Simulation summary

NiPd7Cu4Sn4 (P-43m) by r2SCAN (remark: doubtful: the cell and its end members may not have kept one structure) => E_mix (ref. Ni₂CuSn and Pd₂CuSn, both Fm3̄m) 10.52 meV per atom